DFT results

r2SCAN+rVV10 run on Pt(111)/w-Al0.67Sc0.33N(0001)/Pt(111) capacitor in short circuit, 8 cation planes thick, ordered alloy with zigzag chains of the rarer cation, fcc Pt strained to fit the film, abrupt single-domain model, with 1/3 N removed for each outermost cation at its top interface, polarized toward the top interface, at the interface that the polarization points away from (remark: not checked against measurements) finished: areal density of contacts from the film's Al to the electrode's Pt = 21.7 per nm², shortest length of contacts from the film's Al to the electrode's Pt = 2.99 Å, mean length of contacts from the film's Al to the electrode's Pt = 3.03 Å